Computed values

r²SCAN+rVV10 predicts that the etch step Br2(g) → Br (on 1 O) + Br (on 1 Zr) (Br2 breaking its Br-Br bond) on adsorbate-free monoclinic ZrO2(-111) (in-plane cell area of 1.33 nm²) (remark: charges from the smooth valence density) has a q_Bader(TS) summed over the atoms from the gas of -0.38 e and a sum of the Bader charges of the atoms from the gas phase (products adsorbed) of -0.38 e.
LAK on r²SCAN geometries predicts that heavily doped ZnSe (F-43m) with 1.56% substitution of Se by I ([I] = 3.4×10²⁰ cm⁻³) (periodic neutral impurities, r2SCAN lattice of the undoped host, spin-orbit coupling neglected) (remark: the same calculation in HSE06 missed its lab check) has a calculated change in the gap between the host-like VBM and CBM on doping of 0.007 eV.